DFT results

| compound | symmetry | method | magnetic moment per atom [Bohr magnetons per atom] |
|---|---|---|---|
| B6As3S | P-3m1 | r2SCAN+rVV10 | 0.00 |
| orthorhombic Mn$_{3}$Ni$_{4}$Cu$_{2}$Ga$_{3}$ | Immm | r2SCAN meta-GGA | 1.10 |
| rhombohedral Na$_{2}$AuH$_{3}$ | R-3m | DFT (PBE) | 0.00 |
| cubic LiCa$_{4}$B$_{3}$N$_{6}$ | Im-3m | r2SCAN+rVV10 | 0.00 |
| tetragonal AgAl$_{3}$Te$_{5}$ | P-4 | r2SCAN+rVV10 | 0.00 |
| orthorhombic K$_{2}$ZnPb | Cmcm | r2SCAN+rVV10 | 0.00 |
| orthorhombic KBa$_{2}$ScTe$_{4}$ | Cmmm | r2SCAN meta-GGA | 0.00 |
| hexagonal V$_{5}$P$_{3}$N | P6$_{3}$/mcm | r2SCAN meta-GGA | 0.00 |